Calculated properties

CaMg7 (P-6m2)
functional: PBEsol
theoretical band-gap energy: 0.00 eV